ordered Hf₀.₅Zr₀.₅O₂ (#7), N_O–Sc_Hf, polar orthorhombic phase, Hf and Zr in alternate (001) planes, charge +3, spin 1/2, on the O site with 2 Hf and 1 Zr at a mean 2.11 Å, about C1 symmetry, nucleus: N with 2 O at 1.34 to 1.35 Å, 1 Sc at 2.29 Å and 1 Hf at 2.30 Å, part of the defect and with the most spin
functional: PBEsol on HSE06 geometries
isotropic part of the nitrogen-14 hyperfine tensor: 17.1 MHz
dipolar hyperfine coupling T of ¹⁴N (A∥ = A_iso + 2T): 29.7 MHz
¹⁴N quadrupole coupling constant e²qQ/h: 4.51 MHz
N↑ − N↓ in the atom's Voronoi cell: 0.498 electrons

GaSb (F-43m) with Be on 6.25% of the Ga sites (1.1×10²¹ cm⁻³), periodic array of neutral dopants, at the undoped r2SCAN+rVV10 lattice, no spin-orbit coupling
functional: HSE06 on r2SCAN geometries
remark: this method missed its lab check
Moss–Burstein shift from rigid-band doping of the pure host to the same hole concentration: 0.694 eV
plasma effective mass of holes (undoped host, rigid bands, same carrier density): 0.349 mₑ
ħω_p (unscreened, undoped host in the RBA, equal hole density): 2.08 eV

gas-phase reaction Ta(CH₃O)₂(OH)₃ + H₂O → Ta(CH₃O)(OH)₄ + CH₃OH
functional: r2SCAN-D4//ωB97X-D3(BJ)
remark: the same calculation in ωB97M-V missed its lab check on transition metals' reaction enthalpies
ΔH_r(T = 298 K): 15.1 kJ mol⁻¹

N on O's site near the interface of amorphous Al2O3 on amorphous InGaZn4O7, 5.2 Å into the amorphous Al2O3 from interface 1, at a site bonded to 3 Al
functional: HSE06
remark: one site in one model; this method missed its lab check
effective correlation energy U_eff at charge state 0: -0.08 eV